| formula | symmetry | system | theory | isotropic ¹⁹F hyperfine coupling a [MHz] | axial ¹⁹F hyperfine coupling b (A∥ = a + 2b) [MHz] | net spin on the atom (in its Voronoi cell) [electrons] |
|---|---|---|---|---|---|---|
| 4H-SiC | P6₃mc, No. 186 | fluorine–vacancy complex (Fᵢ–Va_{Si}), 4H polytype, charge -2, spin 1/2, on the quasi-cubic site of Si, about Cs symmetry, nucleus: F with 1 C at 1.42 Å, part of the defect, 2.37 Å from the atom with the most spin | DD-PBE0 on HSE06 geometries | 86.6 | 64.5 | 0.040 |